Simulation summary

crystal, space group, system, theory, remark, result
reaction Co(iPr-amd)2* → Co(CH3CH(CH3)NC(CH2)NCH(CH3)CH3)(iPr-amd)* + H* on Si-terminated CoSi2(111) precovered with 4.0 I per nm², -, "1.49 nm² cell, iPr-amd: N,N'-diisopropylacetamidinate", r²SCAN+rVV10//rev-vdW-DF2, "the same calculation in rev-vdW-DF2 missed its lab check on clean surfaces' barriers; may be bound too weakly, as this method favours another spin; it binds differently on the clean surface", "ETS(covered) − ETS(clean), both relative to the gas phase 2.49 eV"
cubic Y₂O₃, "Ia-3, No. 206", "N-N pair (N_O–N_O), charge +1, spin 1/2, about C2 symmetry, nucleus: O with 4 Y at 2.25 to 2.32 Å, 3.56 Å from the atom with the most spin, mean of 2 alike", DD-PBE0 on HSE06 geometries, -, "¹⁷O Fermi contact term -0.23 MHz; axial component of the ¹⁷O hyperfine tensor, (A∥ − A_iso)/2 0.37 MHz; e²qQ/h for ¹⁷O -0.60 MHz; Voronoi atomic spin population ρ 0.002 electrons"
bare Ti(0001), -, "C atom (in C4H10NSi; bonded to 2 H and Si, and to 2 Ti of the surface) of reacted SiMe2(NMe2)2 (split into C4H10NSi (on Ti), 2 × H (on Ti) and C2H6N (on Ti)), coverage 0.84 per nm²", RPBE ΔSCF on r²SCAN+rVV10 geometries, not checked against measurements; other products may be lower, work-function-corrected C 1s BE shift (adsorbate-free surface Φ added) relative to C bonded to 3 H and Si in gas-phase Me2Si(NMe2)2 -1.52 eV
amorphous-phase GeSe₂, -, "one H2O molecule, at one cell's bottleneck, in a ring of 10 Ge and 10 Se atoms, centred 2.46 Å from the nearest atom of the undisturbed glass, closest contact H to Se 2.33 Å, at the transition state", r²SCAN+rVV10, "a learned potential made the glass; one of the path's saddles is unconfirmed, so the barrier may be too low", "rigid-host harmonic ω_max of the guest 3780 cm-1; ω_harm of the guest (2nd highest mode, fixed host) 3570 cm-1; 3rd largest harmonic wavenumber of the guest species with the host immobilized 1550 cm-1; guest harm. vib. freq. (4th highest, glass fixed) 390 cm-1; guest harm. vib. freq. (5th highest, glass fixed) 330 cm-1; guest harm. vib. freq. (6th highest, glass fixed) 250 cm-1"
Re, "P6₃/mmc, No. 194", Zn dissolved, RPBE on r²SCAN geometries, the same calculation in r2SCAN missed its lab check on differences between solutes, "equilibrium vacancy-mechanism diffusion activation energy Q, measured from its lowest-energy site 4.65 eV"
"transfer of one fluorine atom from IrF₆* to the surface, leaving IrF₅*, on IrAl(110) (Al/Ir-terminated, 6.8 preadsorbed CH₃/nm²)", -, slab cell with a surface area of 1.02 nm², r²SCAN+rVV10//rev-vdW-DF2, the same calculation in rev-vdW-DF2 missed its lab check on clean surfaces' barriers; an adsorbed state may be short-lived; the saddle has no imaginary mode on a rigid slab, activation barrier relative to the adsorbed reactant 0.06 eV
elementary step CH₃CH₂I* → C₂H₅* + I* on PF₃-covered Ir(111) with 2.9 preadsorbed PF₃ per nm², -, slab cell with a surface area of 1.03 nm², rev-vdW-DF2, -, breaking C-I bond distance at the TS 2.88 Å; modulus of the imaginary harmonic frequency of the transition structure on a rigid slab 125 cm-1; net Bader charge of the adsorbate at the transition state 0.26 e; ZPE(TS) − ZPE(reactant state) -0.08 eV
RhSi, "P2₁3, No. 198", "B20 structure, relaxed tension in the [110] direction", DFT (PBEsol), -, σ_true at 1% tensile strain 2.51 GPa; σ_true at 2.5% tensile strain 5.99 GPa; σ_true at 5% tensile strain 10.9 GPa; σ_true at 7.5% tensile strain 14.7 GPa; σ_true at 10% tensile strain 17.3 GPa; σ_true at 11.2% tensile strain 18.0 GPa
alpha-quartz SiO₂, "P3₂21, No. 154", "Hf-N pair (Hf_Si–N_O), spin-1/2 center with charge +2 and roughly C1 symmetry", DD-PBE0 on HSE06 geometries, -, total spin-up minus spin-down population of the Hf atoms 0.00 electrons; total spin-up minus spin-down population of the N atoms 0.65 electrons; total spin-up minus spin-down population of the O atoms 0.34 electrons; total spin-up minus spin-down population of the Si atoms 0.01 electrons
PbTiO₃ crystallized in a perovskite lattice, -, "(110) film at -2% biaxial strain, space group Pm, pseudocubic axes a ≤ b, single domain at 0 K and fixed strain", DFT-LDA, "the same calculation in r2SCAN+rVV10 missed its lab check; the cell is polar, so this may be a frozen ferroelectric's response; one mode may be slightly unstable", "out-of-plane εr between E = −1 and +1 MV/cm 44.3; field-induced polarization perpendicular to the film at 1 MV/cm, for the stiffer field polarity 3.54 μC/cm²; ESD (1 MV/cm, field normal to film, stiffer sense) 1.73 J/cm³"
the reactant complex of the gas-phase abstraction Ti(CH3)Cl3 + SiCl3 → Ti(CH3)Cl2 + SiCl4, -, doublet, r²SCAN-D4//ωB97X-D3(BJ), not checked against measurements, ΔH_298 with respect to the isolated reactants -18.9 kJ/mol
4H-SiC, -, "complex of a Mg-for-Si substitution and a vanadium-for-Si substitution, 4H polytype, charge +1, spin 1, on the hexagonal site of Si and the quasi-cubic site of Si, about Cs symmetry, nucleus: Si with 4 C at 1.85 to 1.88 Å, 1.85 Å from the atom with the most spin, mean of 2 alike", HSE06 hybrid DFT, the isotropic part lacks core polarization, eigenvalue of A(²⁹Si) closest to zero 11.8 MHz; ²⁹Si A-tensor principal component of second-largest magnitude 12.8 MHz; ²⁹Si HF tensor principal value Aii (largest in magnitude) 13.4 MHz
gas-phase oxidative addition Ir(EtCp)(CO) + HCl → IrH(EtCp)Cl(CO), -, -, ωB97X-D3(BJ), -, Hirshfeld (stockholder) charge of iridium in the product 0.15 e
gas-phase reaction Ru(C2H5)Cp(CO)2 + Si(NH2)(OSiH3)3 → Ru(NH2)Cp(CO)2 + Si(OSiH3)3(CH2CH3), -, second reactant: a molecular model of an amino group on oxide; surface modeled: silicon oxynitride, PW6B95-D3(BJ)//ωB97X-D3(BJ), not checked against measurements, ΔH of reaction at 298 K 88.6 kJ/mol
ordered Mg₀.₅Zn₀.₅O, "Pmc2₁, No. 26", "Nb-for-Mg substitution, ordered phase of the alloy", r2SCAN meta-GGA, the spin is unsure, number of unpaired electrons in the +3 charge state 0.0; number of unpaired electrons in the +2 charge state 1; number of unpaired electrons in the +1 charge state 2; Nb local moment for q = +2 (PAW sphere) 0.75 Bohr magnetons; Nb local moment for q = +1 (PAW sphere) 0.91 Bohr magnetons
the aqueous cleavage of the Si-Ge bond of SiH2(OH)-GeH3 (a cluster model of SiGe) by HF2⁻ with NH4⁺, -, "3 further explicit waters, etchant at 1 mol/L, its parts already together, associative path", ωB97M-V/SMD//B3LYP-D4, this method missed its lab check; ωB97M-V's barriers for Ge and SiGe are far above those from measured etch rates, gas-phase electronic contribution to the activation free energy at 25 °C 53.9 kJ/mol; continuum solvation contribution to ΔG‡ at 25 °C -47.9 kJ/mol; ZPE correction to the activation free energy at 25 °C 0.8 kJ/mol; thermal enthalpy term in the activation free energy at 25 °C -1.0 kJ/mol; entropy correction (-TΔS) to the Gibbs activation energy at 25 °C 51.5 kJ/mol